{"formula": "Y2MoMnSi2C", "sg": "#8", "xc": "r²SCAN", "average Bader volume of Y [Å3]": 14.9, "average Bader volume of Mo [Å3]": 17.4, "average Bader volume of Mn [Å3]": 13.1, "average Bader volume of Si [Å3]": 21.8, "average Bader volume of C [Å3]": 14.6}
{"formula": "Sr2Co(OH)6", "sg": "#14", "xc": "r2SCAN+U", "average Bader volume of Sr [Å3]": 16.2, "average Bader volume of Co [Å3]": 9.5, "average Bader volume of O [Å3]": 14.7, "average Bader volume of H [Å3]": 2.1}
{"formula": "CoZr2S4", "sg": "#8", "xc": "r²SCAN", "average Bader volume of Co [Å3]": 12.2, "average Bader volume of Zr [Å3]": 12.6, "average Bader volume of S [Å3]": 24.6}
{"formula": "Sc3CrAl3Si2", "sg": "#189", "xc": "r²SCAN", "average Bader volume of Sc [Å3]": 11.6, "average Bader volume of Cr [Å3]": 21.8, "average Bader volume of Al [Å3]": 13.4, "average Bader volume of Si [Å3]": 29.1}
{"formula": "RbGa(NH2)4", "sg": "P4/n", "xc": "r2SCAN+rVV10", "average Bader volume of Rb [Å3]": 26.2, "average Bader volume of Ga [Å3]": 10.0, "average Bader volume of N [Å3]": 16.8, "average Bader volume of H [Å3]": 3.4}
{"formula": "BiZrS2", "sg": "#166", "xc": "r²SCAN", "average Bader volume of Bi [Å3]": 33.2, "average Bader volume of Zr [Å3]": 12.8, "average Bader volume of S [Å3]": 25.9}
{"formula": "RuV4S8", "sg": "#194", "xc": "r²SCAN", "average Bader volume of Ru [Å3]": 13.7, "average Bader volume of V [Å3]": 9.1, "average Bader volume of S [Å3]": 19.6}
{"formula": "silver dimolybdate", "sg": "#12", "xc": "r²SCAN", "average Bader volume of Ag [Å3]": 19.5, "average Bader volume of Mo [Å3]": 11.0, "average Bader volume of O [Å3]": 16.0}
{"formula": "Rb2SnTeS2", "sg": "#12", "xc": "r2SCAN+rVV10", "average Bader volume of Rb [Å3]": 30.1, "average Bader volume of Sn [Å3]": 21.0, "average Bader volume of Te [Å3]": 53.8, "average Bader volume of S [Å3]": 38.6}
{"formula": "Sr2Rh5Ga4", "sg": "#69", "xc": "r²SCAN", "average Bader volume of Sr [Å3]": 18.7, "average Bader volume of Rh [Å3]": 21.8, "average Bader volume of Ga [Å3]": 15.5}
{"formula": "K2NaIrF6", "sg": "#225", "xc": "r²SCAN", "average Bader volume of K [Å3]": 19.4, "average Bader volume of Na [Å3]": 7.2, "average Bader volume of Ir [Å3]": 13.5, "average Bader volume of F [Å3]": 14.6}
{"formula": "Ag5AsSe4", "sg": "#1", "xc": "r2SCAN+rVV10", "average Bader volume of Ag [Å3]": 20.0, "average Bader volume of As [Å3]": 21.4, "average Bader volume of Se [Å3]": 25.3}
{"formula": "Sc2Ti4Si3N3", "sg": "#15", "xc": "r²SCAN", "average Bader volume of Sc [Å3]": 10.3, "average Bader volume of Ti [Å3]": 9.2, "average Bader volume of Si [Å3]": 21.1, "average Bader volume of N [Å3]": 12.0}
{"formula": "HgMoCl5", "sg": "#2", "xc": "r2SCAN+U+rVV10", "average Bader volume of Hg [Å3]": 23.9, "average Bader volume of Mo [Å3]": 14.1, "average Bader volume of Cl [Å3]": 30.8}
{"formula": "Cs2TiH4F10", "sg": "#14", "xc": "r²SCAN", "average Bader volume of Cs [Å3]": 34.9, "average Bader volume of Ti [Å3]": 6.5, "average Bader volume of H [Å3]": 1.0, "average Bader volume of F [Å3]": 16.8}
{"formula": "Nb4ZnGe", "sg": "#124", "xc": "r²SCAN", "average Bader volume of Nb [Å3]": 17.0, "average Bader volume of Zn [Å3]": 15.7, "average Bader volume of Ge [Å3]": 17.6}
{"formula": "MgScCrS4", "sg": "#74", "xc": "r²SCAN", "average Bader volume of Mg [Å3]": 6.5, "average Bader volume of Sc [Å3]": 9.9, "average Bader volume of Cr [Å3]": 10.0, "average Bader volume of S [Å3]": 28.8}
{"formula": "TcC4H6S4", "sg": "#12", "xc": "r2SCAN+rVV10", "average Bader volume of Tc [Å3]": 14.6, "average Bader volume of C [Å3]": 10.4, "average Bader volume of H [Å3]": 6.3, "average Bader volume of S [Å3]": 24.7}
{"formula": "NiPd3Ga4", "sg": "#146", "xc": "r²SCAN", "average Bader volume of Ni [Å3]": 13.0, "average Bader volume of Pd [Å3]": 16.8, "average Bader volume of Ga [Å3]": 12.5}
{"formula": "Cs4Cr2S5", "sg": "#2", "xc": "r2SCAN+rVV10", "average Bader volume of Cs [Å3]": 37.7, "average Bader volume of Cr [Å3]": 11.8, "average Bader volume of S [Å3]": 34.8}
{"formula": "NdCuSn", "sg": "#186", "xc": "r²SCAN", "average Bader volume of Nd [Å3]": 20.9, "average Bader volume of Cu [Å3]": 19.0, "average Bader volume of Sn [Å3]": 29.8}
{"formula": "CaBi2Sb", "sg": "#123", "xc": "r2SCAN+rVV10", "average Bader volume of Ca [Å3]": 15.1, "average Bader volume of Bi [Å3]": 33.3, "average Bader volume of Sb [Å3]": 35.3}
{"formula": "Cs2ThBr6", "sg": "#225", "xc": "r2SCAN+rVV10", "average Bader volume of Cs [Å3]": 39.9, "average Bader volume of Th [Å3]": 20.7, "average Bader volume of Br [Å3]": 40.4}
{"formula": "A15 Nb3Os", "sg": "#223", "xc": "r²SCAN", "average Bader volume of Nb [Å3]": 14.8, "average Bader volume of Os [Å3]": 23.8}
{"formula": "LaBN", "sg": "#63", "xc": "r²SCAN", "average Bader volume of La [Å3]": 19.2, "average Bader volume of B [Å3]": 9.3, "average Bader volume of N [Å3]": 14.5}
{"formula": "BaCu3", "sg": "#166", "xc": "r²SCAN", "average Bader volume of Ba [Å3]": 29.6, "average Bader volume of Cu [Å3]": 18.6}
{"formula": "Cr4SnSe8", "sg": "#216", "xc": "r²SCAN", "average Bader volume of Cr [Å3]": 10.9, "average Bader volume of Sn [Å3]": 22.5, "average Bader volume of Se [Å3]": 29.8}
{"formula": "RbInSn2Cl6", "sg": "#15", "xc": "r2SCAN+rVV10", "average Bader volume of Rb [Å3]": 28.6, "average Bader volume of In [Å3]": 31.1, "average Bader volume of Sn [Å3]": 27.2, "average Bader volume of Cl [Å3]": 32.8}
{"formula": "Sc2ZrGa2", "sg": "#127", "xc": "r²SCAN", "average Bader volume of Sc [Å3]": 12.4, "average Bader volume of Zr [Å3]": 23.4, "average Bader volume of Ga [Å3]": 26.5}
{"formula": "La3RuZn", "sg": "#2", "xc": "r²SCAN", "average Bader volume of La [Å3]": 27.5, "average Bader volume of Ru [Å3]": 27.4, "average Bader volume of Zn [Å3]": 31.7}
{"formula": "CuCrTaS4", "sg": "Imma", "xc": "r²SCAN", "average Bader volume of Cu [Å3]": 13.4, "average Bader volume of Cr [Å3]": 9.8, "average Bader volume of Ta [Å3]": 12.4, "average Bader volume of S [Å3]": 22.1}
{"formula": "CaNb2S4", "sg": "#57", "xc": "r²SCAN", "average Bader volume of Ca [Å3]": 14.1, "average Bader volume of Nb [Å3]": 13.5, "average Bader volume of S [Å3]": 24.8}